Computed values

EuAg2Au3 (space group P6/mmm)
functional: r2SCAN
maximum site-projected spin moment: 6.571 μ_B